DFT results

Crystal; Space group; Case; Method; Result
γ′-NbCo₃; -; -; MS2; "density of states within about 0.2 eV of the Fermi level 0.637 states/eV per atom; mean Fermi velocity 3.105 10⁵ m/s"
tetragonal V₂WRh; P4/mmm; -; vdW-DF-cx; density of states within about 0.2 eV of the Fermi level 1.073 states/eV per atom
tetragonal SrCo₂Ge₂; I4/mmm; on the lattice of SrRu2Ge2; BLYP; "density of states within about 0.2 eV of the Fermi level 0.667 states/eV per atom; spin polarisation near the Fermi level -2.70 %; largest spin moment on one atom 0.711 μB"
rhombohedral Ga₅PBi₃Sb; R3m; -; r²SCAN+SOC; density of states within about 0.2 eV of the Fermi level 0.081 states/eV per atom
orthorhombic Ti₃Te; Cmcm; -; PBEsol; "density of states within about 0.2 eV of the Fermi level 0.944 states/eV per atom; shear modulus (Hill average) 40.74 GPa; Young's modulus (Hill average) 110.0 GPa; Poisson's ratio (Hill average) 0.349; longitudinal speed of sound in a polycrystal 5.295 km/s; transverse speed of sound in a polycrystal 2.548 km/s"
orthorhombic Au₄AgSn₃; Pmm2; -2% uniaxial strain along [001]; r2SCAN; "density of states within about 0.2 eV of the Fermi level 0.361 states/eV per atom; energy relative to the unstrained cell 0.552 meV/atom; uniaxial stress, positive in tension -0.404 GPa"
orthorhombic HfZr₂NbN₄; Pmmm; -; LDA; density of states within about 0.2 eV of the Fermi level 0.324 states/eV per atom
trigonal Ta₃Nb₃CN₂; P3m1; -; HSE12+SOC; density of states within about 0.2 eV of the Fermi level 0.295 states/eV per atom
tetragonal VCr₂; I4/mmm; -; HSE06; "density of states within about 0.2 eV of the Fermi level 0.384 states/eV per atom; mean Fermi velocity 6.556 10⁵ m/s"
cubic IrPdCuAl; F4̄3m; -1% uniaxial strain along [110]; HSE06; "density of states within about 0.2 eV of the Fermi level 0.268 states/eV per atom; mean Fermi velocity 7.429 10⁵ m/s; energy relative to the unstrained cell 1.014 meV/atom; uniaxial stress, positive in tension -2.280 GPa"
Pt3Cd; Pm-3m; -; LDA; density of states within about 0.2 eV of the Fermi level 1.000 states/eV per atom
tetragonal InNi₂Si₂; I4/mmm; on the lattice of MgNi2Si2; PBEsol; "density of states within about 0.2 eV of the Fermi level 0.525 states/eV per atom; Drude plasma energy (mean over directions) 6.633 eV; Drude plasma energy (in the basal plane) 6.662 eV; Drude plasma energy (along c) 6.573 eV; resistivity times mean free path, ρλ (mean over directions) 7.595 10⁻¹⁶ Ω m²; resistivity times mean free path, ρλ (in the basal plane) 7.421 10⁻¹⁶ Ω m²"